diamond-cubic Ge, at 2.5 GPa by PET-MAD-S 1.6 (machine-learned potential) → enthalpy with the R$\bar{3}$ phase taken as zero -156.2 meV atom⁻¹